First-principles data

H2O adsorbed on bare TiN(100), coverage 0.86 per nm², intact by rev-vdW-DF2 -> shortest bond from adsorbate O to surface Ti 2.31 Å